r²SCAN+rVV10 run on freestanding (010)-oriented monoclinic Hf0.5Zr0.5O2 (P21/c) thin film with a thickness of 6 cation layers, Hf and Zr ordered on alternate planes, bare slab biaxially strained by +1.5% (remark: not checked against measurements) finished: absolute in-plane polar displacement of the cations with respect to the anions at mid-film = 0.078 Å, absolute out-of-plane polar displacement of the cations with respect to the anions at mid-film = 0.006 Å